First-principles data

* gas-phase dissociative electron attachment e⁻ + SiMe2(NHMe) → SiMe(NHMe) + CH3⁻: PBE0-D3(BJ)//ωB97X-D3(BJ) (remark: not checked against measurements) minimum energy thermochemically required for the reaction at 0 K 2.21 eV
* InGaZnO4 (amorphous, initially bare) after O → S substitution at 0.9 nm⁻², reaction O(surface) + H2S(g) → S(surface) + H2O(g), 1.16 nm² cell: HSE06//r2SCAN+rVV10 (remark: not checked against measurements; one patch of a glass that a learned potential made) coverage-averaged reaction energy, 0 → this coverage -1.49 eV
* substitutional Ge at a site 4.2 Å below the Ru(0001) surface: RPBE on rescaled rev-vdW-DF2 geometries (remark: the same calculation in rev-vdW-DF2 missed its lab check on pure metals) substitution energy of Ge for Ru relative to bulk Ge and bulk Ru 0.28 eV
* reaction Cu(CH3)* → Cu* + CH3* on Al-terminated θ-CuAl2(001): rev-vdW-DF2 (remark: the saddle has no imaginary mode on a rigid slab) Cu-C bond length in the transition state (breaking bond) 2.60 Å, ZPVE correction to the forward barrier height 0.00 eV
* gas-phase reaction SiCl2(CH3)2 → SiCl(CH2)(CH3) + HCl: transition-state theory on ωB97M(2)//PBE0-D3(BJ) with Lindemann falloff (remark: the same calculation in ωB97M-V missed its lab check on main-group rates; the saddle lies below the separated products) lg(k/s⁻¹) at 300 °C in 100 Pa of N2 -16.2
* Σ7 (321)[-111] symmetric tilt grain boundary in fcc Ag: PBEsol (remark: not checked against measurements) work of separation 1.77 J m-2
* a-In–Ga–Zn–O with cation ratio In:Ga:Zn = 1:3:2, O atom (bonded to 2 Ga and 1 Zn; 3.10 Å from the defect) at an O vacancy holding one H (charge -1; as H on metal; the missing O was bonded to 2 Ga and 1 Zn; nearest metals Zn at 1.2 Å, Ga at 1.8 Å, Ga at 2.2 Å, Zn at 3.1 Å and Zn at 3.6 Å): LAK on r2SCAN geometries (remark: such values missed their lab check; a learned potential made the glass; metals trap two of the electrons, and in HSE06 such forms are almost never as stable as charge +1; includes a lasting rearrangement of the glass) ¹⁷O quadrupolar coupling constant C_Q 3.68 MHz
* a-In–Ga–Zn–O with cation ratio In:Ga:Zn = 2:1:1, O atom (neighbours Zn at 2.05 Å (which has 4 O), In at 2.08 Å (5 O), In at 2.20 Å (5 O), In at 2.36 Å (6 O); 2.45 Å from the defect) at interstitial H (charge 0; as H on metal; nearest metals Zn at 1.7 Å, In at 2.1 Å, Zn at 2.6 Å, In at 2.8 Å and In at 3.0 Å): r2SCAN (remark: a learned potential made the glass; the structure isn't a minimum in HSE06; this form is never the stable one in HSE06) ¹⁷O isotropic hfcc -34.2 MHz, smallest-magnitude principal value of the ¹⁷O hyperfine tensor -8.4 MHz, principal ¹⁷O hyperfine coupling constant of intermediate magnitude -8.7 MHz, oxygen-17 principal hyperfine parameter A of largest magnitude -85.6 MHz
* gaseous IrCl3⁻, doublet, anion of: iridium trichloride: ωB97X-D3(BJ) (remark: a ground state's spin is unsure) distance from the Ir centre to the nearest ligand Cl atom 2.247 Å, max. central atom-ligand distance d(Ir-Cl) 2.275 Å, Cl-Ir-Cl bond angle (min.) 95 degrees, largest ∠Cl–Ir–Cl 169 degrees
* gaseous Ni(CO)3, name: tricarbonylnickel: binary-encounter-Bethe (BEB) theory on Hartree-Fock orbitals with an ωB97M-V threshold (remark: not checked against measurements; its ionization threshold is unsure; Hartree-Fock's electronic state may differ from DFT's) total cross section for ionization by electron impact at 10 eV 0.219 Å², total cross section for ionization by electron impact at 12 eV 0.477 Å², total cross section for ionization by electron impact at 15 eV 0.993 Å², total cross section for ionization by electron impact at 20 eV 2.25 Å², total cross section for ionization by electron impact at 30 eV 5.45 Å², total cross section for ionization by electron impact at 50 eV 8.88 Å²
* 6-atom Ir cluster on TiN(111), with a full layer of O in the places of the next N, and H on one O in three: r2SCAN+rVV10 (remark: an idealized termination; this method missed its lab check; reactions weren't searched for, so a lower one may exist) energy of the configuration with broken surface bonds relative to the lowest-energy intact one -1.45 eV
* amorphous In-Ga-Zn oxide (In:Ga:Zn = 10:1:1), O atom (bonded to 4 In; 3.74 Å from the defect) at an O vacancy holding two H (charge +2; as one H on metal and a hydroxyl; the missing O was bonded to 3 In; nearest metals In at 1.8 Å, In at 2.3 Å, In at 2.3 Å, In at 3.2 Å and In at 3.6 Å): r2SCAN (remark: such values missed their lab check; a learned potential made the glass) ¹⁷O quadrupolar coupling constant C_Q 2.79 MHz, electric field gradient asymmetry parameter 0.70
* (43-74) twin grain boundary in WC-structure TaN: r2SCAN (remark: not checked against measurements; a lower structure may exist) γGB 3.272 J m-2, BFV (boundary free volume per unit area) 0.53 Å
* ferroelectric orthorhombic zirconium(IV) oxide, Ti(i) defect: HSE06 (remark: a lower state may be missing; a further charge may be stable; this method missed its lab check) highest stable charge state 4 e, lowest stable net charge 0.00 e
* amorphous Al2O3 with 7.2 OH per 100 Å² of surface, tris(dimethylamino)(methyl)silane adsorbed, 1.11 nm² cell: HSE06-D3(BJ)//r2SCAN+rVV10 (remark: not checked against measurements; one patch of a glass that a learned potential made; the slab has a lower form) molecular ΔE_ads (negative for binding) -1.10 eV
* α-cristobalite SiO2(101) surface with 4.9 single silanol groups per nm², band of the O-H stretch of OH bonded to Hf (the 2nd highest in wavenumber of 3 such; one mode per cell) at the reacting site before the step Hf-O-H* + SiCl4 → Hf-O-SiCl3* + HCl (earlier: HfCl4 binds at O-H and loses Cl as HCl, then H2O replaces the grafted group's Cl with OH, releasing HCl (three times)), 1.6 nm² cell: rev-vdW-DF2 (remark: such values missed their lab check in r2SCAN+rVV10) ω_harm 3728 cm-1
* indium monophosphide, O(P) defect, charge +1, no free-carrier scattering, 1e20 defects/cm³, 300 K, relaxation-time approximation: r2SCAN + T-matrix and Boltzmann transport (remark: this method missed its lab check on dopants that give free carriers; the defect's scattering is probably a little low; the change in the bonds probably reaches beyond the atoms calculated) phonon frequency at 50% cumulative lattice thermal conductivity 1.3 THz, mean free path below which phonons carry 50% of the heat 510 nm
* O_i in a-Ga-Zn-O (Ga:Zn = 2:1), at a site where it rests at charge 0 as a peroxide ion, with O bonded to Ga at 1.92 Å, Zn at 1.96 Å, and O bonded to Ga at 1.87 Å: DD-PBE0 (remark: a learned potential made the glass; not checked against measurements, and a related check on crystals missed; one site in one model) charge-state transition level (0/2−) under the CBM 2.43 eV, charge-state transition level (0/2−) referenced to the VBM 1.66 eV
* a-SiC:H with 42 at.% H (modeled as Si40C44H60), reaction Si-CH3 + H2O → Si-OH + CH4 of one molecule with one Si-CH3 bond, at one 1.89 Å bond picked for a low product, with the attacked Si bonded to 3 C and 1 Si, and the leaving C to 3 H and 1 Si at angles of 107°, 107° and 119° to the bond: r2SCAN+rVV10 (remark: the glass is a bond-switching model) ZPE correction to the energy of the unreacted molecule next to the bond (relative to the free gas and bare glass) 0.10 eV, zero-point energy (ZPE) contribution to the transition state energy, referenced to the isolated molecule and the empty glass -0.06 eV, zero-point vibrational energy correction to ΔE_rxn (from the separated molecule and glass, by-product taken out to the gas phase) 0.01 eV
* pristine Ir(111), surface Ir atom (bonded to 9 Ir, and to Al of the adsorbate; level with the adsorbate-free surface's top heavy atom) beside intact adsorbed AlMe2(OiPr), coverage 0.98 per nm²: r2SCAN on r2SCAN+rVV10 geometries (remark: partly dissociated, with a bond stretched by over 18%) Bader charge on Ir in the ground state -0.54 e, Bader charge of Ir with the core hole (hole charge included) -0.64 e
* reactant complex of the gas-phase reaction HfCpCl3 + Si(OH)2(OSiH3)2 → Hf(OSi(OH)(OSiH3)2)Cl3 + CpH, singlet; second reactant: a molecular model of a geminal silanol; surface modeled: silica: ωB97X-D3(BJ) S − ΣS(free reactants) at 298 K, 1 bar -220.9 J/(mol K), q_Hirshfeld (first reactant fragment) -0.08 e
* reaction WH2Cp2* + O* → WH2(cyclo[CCHCHCHCH])(Cp)* + OH* on W(110): RPBE//rev-vdW-DF2 (remark: the barrier may be far too high, as the path may not begin at the reactant's lowest pose) activation barrier from reactants adsorbed at infinite separation 1.96 eV
* (111) γ-surface point halfway along 1/6[11-2] in a random fcc Ag0.833Mg0.167 alloy, without segregation: PBEsol on r2SCAN geometries (remark: not checked against measurements) γ_GSF 104 mJ/m²
* pristine (-111) facet of m-HfO2, C atom (in C6H18HfN3; bonded to 3 H and N; one of 6 alike) of the adsorbed product of the step Hf(NMe2)4 → Hf(NMe2)3* + NMe2*, coverage 0.76 per nm²: PBEsol ΔSCF on r2SCAN+rVV10 geometries (remark: its lab check passed, but had no case like this; the product may have lower forms) C 1s XPS binding energy referred to the vacuum level of the surface before adsorption and calibrated to a single measured peak 290.97 eV